DFT results

crystal	space group	method	result
YbAl$_2$Si$_2$O$_8$	P-3c1, no. 165	DFT-r2SCAN	ε″ (interband, 3 eV) 1.0; ε″ (interband, 5 eV) 0.06
ScTa$_2$Ru$_5$B$_2$	Cmmm, no. 65	DFT-r2SCAN	ε″ (interband, 0.5 eV) 18; ε″ (interband, 0.75 eV) 9.4; ε″ (interband, 1 eV) 12; ε″ (interband, 1.25 eV) 15; ε″ (interband, 1.5 eV) 19; ε″ (interband, 2 eV) 27
CaY$_2$Ni$_4$Ga$_2$	C2/m, no. 12	DFT-r2SCAN	ε″ (interband, 3 eV) 10; ε″ (interband, 5 eV) 6.0
Sr$_2$CuRhO$_6$	I4/m, no. 87	DFT-r2SCAN	ε″ (interband, 3 eV) 4.8; ε″ (interband, 5 eV) 2.1
Ta$_2$Ru$_3$Ga	Cmmm, no. 65	DFT-r2SCAN	ε″ (interband, 0.5 eV) 30; ε″ (interband, 0.75 eV) 20; ε″ (interband, 1 eV) 17; ε″ (interband, 1.25 eV) 17; ε″ (interband, 1.5 eV) 18; ε″ (interband, 2 eV) 21
Y$_6$MgZn$_5$	Immm, no. 71	DFT-r2SCAN	ε″ (interband, 0.5 eV) 21; ε″ (interband, 0.75 eV) 14; ε″ (interband, 1 eV) 15; ε″ (interband, 1.25 eV) 18; ε″ (interband, 1.5 eV) 20; ε″ (interband, 2 eV) 18
Sr$_4$TlSb$_3$O	I4/mcm, no. 140	r2SCAN+rVV10	ε″ (interband, 0.5 eV) 8.2; ε″ (interband, 0.75 eV) 4.4; ε″ (interband, 1 eV) 5.6; ε″ (interband, 1.25 eV) 5.7; ε″ (interband, 1.5 eV) 8.3; ε″ (interband, 2 eV) 13
Pt$_5$SnSi	P4/mmm, no. 123	DFT-r2SCAN	ε″ (interband, 0.5 eV) 14; ε″ (interband, 0.75 eV) 18; ε″ (interband, 1 eV) 22; ε″ (interband, 1.25 eV) 63; ε″ (interband, 1.5 eV) 56; ε″ (interband, 2 eV) 28
Zr$_5$Co$_2$Rh	I4/mcm, no. 140	DFT-r2SCAN	ε″ (interband, 3 eV) 17; ε″ (interband, 5 eV) 9.0
Hf$_4$SnC$_2$S	P-6m2, no. 187	DFT-r2SCAN	ε″ (interband, 0.5 eV) 37; ε″ (interband, 0.75 eV) 28; ε″ (interband, 1 eV) 30; ε″ (interband, 1.25 eV) 28; ε″ (interband, 1.5 eV) 24; ε″ (interband, 2 eV) 15
RuPtZnAl	F-43m, no. 216	DFT-r2SCAN	ε″ (interband, 0.5 eV) 22; ε″ (interband, 0.75 eV) 14; ε″ (interband, 1 eV) 12; ε″ (interband, 1.25 eV) 12; ε″ (interband, 1.5 eV) 13; ε″ (interband, 2 eV) 14
La$_2$Pt$_5$Si	Imm2, no. 44	DFT-r2SCAN	ε″ (interband, 0.5 eV) 31; ε″ (interband, 0.75 eV) 35; ε″ (interband, 1 eV) 35; ε″ (interband, 1.25 eV) 36; ε″ (interband, 1.5 eV) 26; ε″ (interband, 2 eV) 17